First-principles data

Calculations on CrSrF6 (Fm-3m) with r2SCAN+SOC (remark: doubtful: the run may have ended in a false, metastable or unconverged electronic or spin state) yield a density of states N(E) averaged over approximately EF ± 0.2 eV of 0.969 states/eV per atom.
With PET-MAD-S 1.6 (machine-learned potential), we obtain for V2NbSi (Ama2) (biaxially strained by -0.5% in the (100) plane) an E_strained − E_unstrained of 0.724 meV/atom and an average in-plane stress (tensile positive) of -1.617 GPa.
With r²SCAN, we obtain for Ga2Rh (Fm-3m) a C44 of 28.31 GPa, a Poisson's ratio (Voigt–Reuss–Hill average) of 0.420 and a longitudinal sound velocity vl (polycrystalline) of 4.540 km s⁻¹.
Calculations on Al2TeS (P4/mmm) with GGA-PBEsol yield a density of states N(E) averaged over approximately EF ± 0.2 eV of 0.352 states/eV per atom and a mean carrier speed at the Fermi energy of 8.436 10⁵ m/s.